{"formula": "HfC", "sg": "No. 225", "case": "in tension along [111], other stresses relaxed", "xc": "r2SCAN meta-GGA", "lateral strain normal to both the tensile axis and [11̄0] at 15% elongation [%]": -2.0}
{"formula": "GaN", "sg": "P63mc", "case": "ordered alloy with Mg on 1 of 8 Ga sites, wurtzite structure, neutral Ga7MgN8 cell of symmetry P3m1, in tension along [0001], other stresses relaxed", "xc": "r2SCAN meta-GGA", "remark": "run without spin, though a magnetic state lies lower at the highest stress", "lateral strain in the [21̄1̄0] direction at 13.6% elongation [%]": -1.7, "lateral strain in the [21̄1̄0] direction at 15% elongation [%]": -1.7}